Within PET-MAD-S 1.6 (machine-learned potential), zinc substituting for indium (site 1 of 3) in In6GaSb7 (#12) (1 in 18) is found to have a substitutional energy of 0.46 eV.